Computed values

Ga₂In₃As₅ (R3m, No. 160) by DFT-LDA (remark: doubtful: it includes the strain energy of another functional's geometry) -> ΔEf -0.24 eV per atom
zinc blende aluminum nitride, (110) facet, 13.9 Å thick layer by HSE06@PBE -> calculated E_gap 4.00 eV [lab value: bulk AlN (zincblende, F-43m): band gap = 5.4 eV (298 K)]
InGaAl₂P₄ (Cm, No. 8), (010) facet, 7.9 Å thick layer by r2SCAN meta-GGA -> ionisation energy 5.82 eV
TiMo3Ge8 (Pm) by PW91 -> density of electronic states g(E) within roughly 0.4 eV on either side of the Fermi level 0.369 states/eV per atom
CdZnO₂ (Pmn2₁, No. 31), (100) facet, 10.2 Å thick layer by PBE+U (remark: doubtful: it includes the strain energy of another functional's geometry) -> surface energy γ 0.69 J/m²
InSb₃Se₃Te₃ (Cm, No. 8), two-dimensional (2D) nanosheet, number of layers: 1 by r2SCAN+D4 (remark: doubtful) -> ionisation energy 5.49 eV
titanium monosilicide, (010) slab, about 8 Å thick, with hafnium in place of the outermost titanium by DFT (PBE) -> density of electronic states g(E) within roughly 0.2 eV on either side of the Fermi level 0.648 states/eV per atom
NbTiN₂ (P3̄m1, No. 164), (101̄0) facet, 7.6 Å thick layer by r2SCAN meta-GGA -> density of electronic states g(E) within roughly 0.2 eV on either side of the Fermi level 0.550 states/eV per atom
tetragonal silicon disulfide (I4̄2d, No. 122), neutral point defect V_S, S-rich limit, 24-atom supercell by PET-OMat-S (machine-learned potential) -> formation enthalpy 2.22 eV
tin tungstate (I4₁md, No. 109), (110) facet, 9.5 Å thick layer by r2SCAN meta-GGA (remark: doubtful) -> surface energy γ -0.38 J/m²
ZrTiSe₂Te₂ (Pm, No. 6) by optB88-vdW (remark: doubtful: it includes the strain energy of another functional's geometry) -> ΔEf -1.02 eV per atom
PdCoOSe (R3m), (11-20) surface, 6.3 Å film by DFT (PBE) -> density of electronic states g(E) within roughly 0.2 eV on either side of the Fermi level 0.601 states/eV per atom